Calculations on AgFGeSe in P4/nmm, No. 129 with PBEsol yield an atomic volume of 17 Å3/atom.
Calculations on Y4Au3Cd in P4/mmm with HSE06 yield an atomic volume of 24 Å3/atom.